Calculated properties

Q: What does MACE-MPA-0 (machine-learned potential) give for GaFe2O4 (Imma) (biaxially strained by +2.4% in the (001) plane)?
A: The strain energy Es is 5.045 meV per atom and the mean in-plane stress σ∥ (positive = tensile) is 2.947 GPa.